Calculated properties

Crystal & Space group & System & Theory & Remark & Result \\
\hline
F-43m InAs containing 5.6×10²⁰ cm⁻³ of Y_In defects (3.12% of In sites) & - & neutral dopant repeated periodically, cell clamped at the dopant-free r2SCAN+rVV10 lattice, SO coupling ignored & LAK on r2SCAN geometries & not checked against measurements & shift of the valence band edge on doping (aligned at the host's cores) -0.063 eV; spectral weight kept by the valence band edge 97 %; share of the valence band edge on Y 2.2 %; shift of the conduction band edge on doping (aligned at the host's cores) 0.078 eV; spectral weight kept by the conduction band edge 94 %; share of the conduction band edge on Y 0.4 % \\
F-43m ZnTe containing 5.6×10²⁰ cm⁻³ of Br_Te defects (3.12% of Te sites) & - & neutral dopant repeated periodically, cell clamped at the dopant-free r2SCAN+rVV10 lattice, SO coupling ignored & LAK on r2SCAN geometries & the same calculation in HSE06 missed its lab check & rise of the absorption edge (undoped host with as many electrons in rigid bands) 0.530 eV; optical effective mass (undoped host with as many electrons in rigid bands) 0.254 m_e; unscreened plasma energy (undoped host with as many electrons in rigid bands) 1.74 eV \\
bixbyite Y$_{2}$O$_{3}$ & - & Ni interstitial defect (Ni$_\text{i}$), under the most favourable growth conditions for the dopant, Δμ_Ni = 0 eV relative to the elemental phase & r2SCAN with HSE06 band edges & a lower state may be missing; an unsure finite-size correction; not checked against measurements & formation energy with Fermi level at valence band top (charge +4) -4.00 eV \\
bilayer of GaSe-type Ga2SSe (S-Ga-Ga-Se from the bottom) in AbbA BccB stacking & - & stacking written from the bottom layer up, anion sites capitalized & HSE06 on r2SCAN+rVV10 geometries & not checked against measurements & valence band maximum relative to the vacuum above (at 0.16 of the way from Γ to M) -6.020 eV; share of the valence band maximum on layer 1 from the bottom 63 %; share of the valence band maximum on layer 2 from the bottom 37 %; conduction band minimum relative to the vacuum above (at M) -3.433 eV; share of the conduction band minimum on layer 1 from the bottom 18 %; share of the conduction band minimum on layer 2 from the bottom 82 % \\
bare Pd(111) & - & surface Pd atom (bonded to H and 9 Pd; level with the adsorbate-free surface's top heavy atom; one of 6 alike) beside reacted SiH4 (split into SiH (on Pd) and 3 × H (on Pd)), coverage 0.95 per nm² & r2SCAN on r2SCAN+rVV10 geometries & other products may be lower & Bader charge of Pd (ground state) 0.00 e; Bader charge of Pd (with the core hole, counting its charge) 0.18 e; range of the initial-state Pd 3d5/2 shifts over the like atoms (highest less lowest) 0.09 eV \\
beta-Si$_{3}$N$_{4}$ & P6$_{3}$/m & H–H complex (H$_\text{i}$–H$_\text{i}$), overall spin moment 0 μB when the defect charge is +2, 1 μB when it is +1 & HISS & one charge is never the lowest (negative U); the pair isn't bound at some charges; such values missed their lab check & relaxation energy (charge +2, from the geometry of charge +1) 4.79 eV \\
Hf(N(CH3)2)3Cp adsorbed on Si-terminated HfSi(210) (axes b < c < a) & - & - & RPBE//rev-vdW-DF2 & the same calculation in rev-vdW-DF2 missed its lab check & formation energy (against Hf(N(CH3)2)3Cp(g)) 0.55 eV; formation energy (against Hf(s), CH4(g), NH3(g) and H2(g)) 11.95 eV \\
monoclinic HfO$_{2}$ & P2$_{1}$/c & Lu–Sc complex (LuHf–ScHf), charge -1, spin 1/2, about C1 symmetry, nucleus: Lu with 7 O at 2.14 to 2.33 Å, part of the defect, 2.24 Å from the atom with the most spin & DD-PBE0 on HSE06 geometries & this charge is never the stable one & net spin on the atom (in its Voronoi cell) -0.001 electrons \\
shorted capacitor of tetragonal (P4mm) BaTiO3 (001) on SrO-ended SrRuO3(001) and under TiN(001) & - & 17 cation planes thick, ending in TiO2, cubic perovskite SrRuO3 and rock-salt TiN strained to fit the film, abrupt single-domain model, polarized away from the top interface, reached by spontaneous reversal from the opposite polarity & PBEsol on r2SCAN+rVV10 geometries & not checked against measurements; the top electrode is strained by up to 6.1%; sensitive to spin; carriers spilled into the film in r2SCAN+rVV10, so barriers and fields reflect a pinned band edge, not the interface & out-of-plane electric field in the film (negative if it opposes the polarization) 0.1 MV/cm \\
clean Si(100) (p(2×2), buckled dimers) & - & one impact of a neutral 25 eV Kr atom, incidence along the surface normal, lateral distance 1.79 Å to an Si at the top and 0.84 Å to an Si 1.4 Å below the top, slab temperature 0 K, at peak projectile force & PBEsol on r2SCAN geometries & not checked against measurements; one trajectory, not a mean & potential energy (relative to the slab at rest and the projectile far away) 6.82 eV \\
an O vacancy near the interface of amorphous La2O3 on amorphous HfO2 & - & 1.2 Å into the amorphous La2O3 from interface 1, at a site bonded to 1 Hf + 3 La & HSE06 & one site in one model & net spin moment (charge state +2) 0.00 μB; shortest distance across the vacancy, La-La (charge state +2) 3.84 Å \\
MoSi2 & I4/mmm & free-standing 1.19 nm thick (101) film, 12 atomic layers, both faces Si-terminated and cut 0.99 Å above the next Mo layer, with 7.4 N atoms/nm² adsorbed in an ordered layer on the top face, 300 K, current along [1-1-1] & r2SCAN & not checked against measurements; partly reconstructed from the ideal cut & ballistic conductance per width (Fermi level shifted by -0.2 eV) 5.29 G₀/nm; ballistic conductance per width (Fermi level shifted by -0.1 eV) 4.58 G₀/nm; ballistic conductance per width (Fermi level shifted by +0.1 eV) 4.27 G₀/nm; ballistic conductance per width (Fermi level shifted by +0.2 eV) 3.62 G₀/nm \\
reaction Rh(EtCp)(cod)* + O* → Rh(cyclo[CCH2CH2CHCHCH2CH2CH])(EtCp)* + OH* on Rh(211) precovered with 7.9 O per nm² & - & 1.78 nm² cell, cod: 1,5-cyclooctadiene & r2SCAN+rVV10//rev-vdW-DF2 & the same calculation in rev-vdW-DF2 missed its lab check on clean surfaces' barriers; the layer rearranges into a higher form than its reference, and a lower one may exist; the barrier may be too high, as the path starts above the reactants' lowest state; the surface itself rearranges; the slab's lower magnetic state isn't used & activation barrier from the separately adsorbed reactants 1.63 eV \\
In diffusion along the Σ11 (113)[1$\bar{1}$0] symmetric tilt grain boundary in fcc Ir & - & - & r2SCAN & this method missed its lab check & activation energy including any defect formation (along [1-10]) 2.71 eV; activation energy including any defect formation (along [33-2]) 3.62 eV; activation energy in the easiest direction minus the bulk's -1.23 eV; activation energy in the easiest direction minus the bulk's, plus the segregation energy -1.69 eV \\
Si0.5Ge0.5(100), with OH on each dimer's Si and H on its Ge, on alternate sides of the row & - & Si atom (in SiH3; bonded to 3 H, and to O of the surface) of the adsorbed product of the step O-H* + SiH3(NiPr2) → O-SiH3* + HNiPr2, coverage 0.82 per nm² & PBEsol ΔSCF on r2SCAN+rVV10 geometries & its lab check passed, but had no case like this; one random arrangement of the alloy; the product may have lower forms & core-level Si 2p3/2 binding energy (from the vacuum level of the adsorbate-free surface, calibrated to one measured line) 105.85 eV; core-level Si 2p3/2 binding-energy shift (relative to the substrate's own line) 2.08 eV \\
rutile TiO2 & P42/mnm & Cr on Ti's site, charge 0, spin 1, about C2 symmetry, nucleus: Ti with 6 O at 1.85 to 2.09 Å, 3.55 Å from the atom with the most spin, mean of 2 alike & DD-PBE0 on HSE06 geometries & not checked against measurements & quadrupole coupling eQVzz/h of ⁴⁷Ti -22.0 MHz \\